We ran PET-OMat-S (machine-learned potential) on Sr3Hf2Se7 in I4/mmm (remark: without LO-TO splitting) and found that its ω_max(Γ) is 226 cm^-1. When ZrTiMo2Si2 in Pmn21 is calculated with PBEsol (remark: without LO-TO splitting), the ω_max(Γ) is 445 cm^-1. We ran MACE-MPA-0 (machine-learned potential) on In2Cd2AuIr in P4/mmm, No. 123 (remark: without LO-TO splitting) and found that its ω_max(Γ) is 155 cm^-1. We ran PBEsol on VZr2Hf3N6 in P3m1, No. 156 (remark: without LO-TO splitting) and found that its ω_max(Γ) is 656 cm^-1. When Ni4PtFe in Cmmm, No. 65 is calculated with EAM (force field) (remark: without LO-TO splitting), the ω_max(Γ) is 298 cm^-1. When BiIn3Cu2 in Fmm2, No. 42 is calculated with HSE06 (remark: without LO-TO splitting), the ω_max(Γ) is 137 cm^-1. We ran MACE-MPA-0 (machine-learned potential) on InCu3Se6 in Cmmm, No. 65 (remark: without LO-TO splitting) and found that its ω_max(Γ) is 270 cm^-1. When KScTe2 in R-3m is calculated with r²SCAN (remark: without LO-TO splitting), the ω_max(Γ) is 240 cm^-1. We ran PET-OMat-S (machine-learned potential) on Mg2Pb in Fm-3m (remark: without LO-TO splitting) and found that its ω_max(Γ) is 194 cm^-1. We ran PET-OMat-S (machine-learned potential) on Pb4GeSTe4 in I4mm, No. 107 (remark: without LO-TO splitting) and found that its ω_max(Γ) is 272 cm^-1. We ran PET-MAD-S 1.6 (machine-learned potential) on Al5Ag3 in Cm, No. 8 (remark: without LO-TO splitting) and found that its ω_max(Γ) is 322 cm^-1. When Fe4Ni3Co in R3m, No. 160 is calculated with EAM (force field) (remark: without LO-TO splitting), the ω_max(Γ) is 296 cm^-1.